Ga2Mg6Mn, (10-10) thin film, thickness ≈ 14 Å, indices referred to the ordered cell, Sn substituted for the outermost Ga
functional: DFT-PBEsol
⟨dNN⟩: 2.848 Å
z_max − z_min of the atomic positions: 12.16 Å
minimum distance d_min from a substitution site to any atom in the rest of the slab: 2.910 Å

MoRu4Al3 (space group I4/mmm), (100) surface, 4.2 Å film
functional: DFT-r2SCAN
⟨dNN⟩: 2.511 Å
film thickness (nucleus to nucleus): 2.530 Å
minimum nearest-neighbour distance: 2.437 Å

PbFCl-type FNdSe(1 0 0) surface, 8.0 Å thick
functional: DFT-PBEsol
⟨dNN⟩: 2.511 Å
film thickness (nucleus to nucleus): 6.894 Å
minimum nearest-neighbour distance: 2.285 Å

Mo6VW5(0 0 1) surface (space group Immm), 13.3 Å thick
functional: DFT-r2SCAN
⟨dNN⟩: 2.667 Å
film thickness (nucleus to nucleus): 11.02 Å
minimum nearest-neighbour distance: 2.605 Å

Mn (space group P63/mmc), (10-10) surface, 8.5 Å film
functional: DFT-PBEsol
remark: doubtful
⟨dNN⟩: 2.392 Å
film thickness (nucleus to nucleus): 7.665 Å
minimum nearest-neighbour distance: 2.383 Å

Ga2RuSc4Zn(10-10) surface (space group R-3m), 6.7 Å thick
functional: DFT-r2SCAN
⟨dNN⟩: 2.706 Å
film thickness (nucleus to nucleus): 5.504 Å
minimum nearest-neighbour distance: 2.502 Å

WMoCr, (100) film, about 9 Å thick (on the ordered crystal's own axes), with Mn for the outermost Cr
functional: DFT-PBEsol
⟨dNN⟩: 2.537 Å
z_max − z_min of the atomic positions: 7.513 Å
minimum distance d_min from a substitution site to any atom in the rest of the slab: 2.458 Å

BNb2Ru6(1 1 1) surface (space group Fm-3m), 9.1 Å thick
functional: DFT-r2SCAN
⟨dNN⟩: 2.169 Å
film thickness (nucleus to nucleus): 6.774 Å
minimum nearest-neighbour distance: 2.024 Å

GeIn5(1 0 0) surface (space group Cmmm), 10.6 Å thick
functional: DFT-r2SCAN
⟨dNN⟩: 3.074 Å
film thickness (nucleus to nucleus): 8.807 Å
minimum nearest-neighbour distance: 2.913 Å

CdK2O2(0 1 0) surface (space group Pbcn), 9.2 Å thick
functional: DFT-HSE06
⟨dNN⟩: 2.327 Å
film thickness (nucleus to nucleus): 7.068 Å
minimum nearest-neighbour distance: 2.133 Å

AgCuIn2S4(1 0 0) surface (space group I-42m), 5.6 Å thick
functional: DFT-r2SCAN
⟨dNN⟩: 2.319 Å
film thickness (nucleus to nucleus): 6.513 Å
minimum nearest-neighbour distance: 2.126 Å

BaCu2P4(0 1 0) surface (space group Fddd), 5.0 Å thick
functional: DFT-r2SCAN
⟨dNN⟩: 2.370 Å
film thickness (nucleus to nucleus): 3.861 Å
minimum nearest-neighbour distance: 2.222 Å